First-principles data

Crystal  Space group  Functional  DOS near EF (about ±0.4 eV) [states/eV per atom]  Polycrystalline shear modulus in the Voigt-Reuss-Hill approximation [GPa]  VRH Young's modulus [GPa]  Single-crystal elastic constant C11 [GPa]  Single-crystal elastic constant C12 [GPa]  Single-crystal elastic constant C44 [GPa]
PtSbSe  P213  r2SCAN  0.409  41.15  109.6  173.6  75.38  36.55